DFT (r2SCAN) run on tetragonal Sr2AlO3H (space group I4mm), (110) plane strained biaxially by +3% (remark: without LO-TO splitting) finished: highest zone-center phonon frequency = 890 cm-1
PET-MAD-S 1.6 (machine-learned potential) run on monoclinic LuScIn4S8 (space group C2/m) (remark: without LO-TO splitting) finished: highest zone-center phonon frequency = 299 cm-1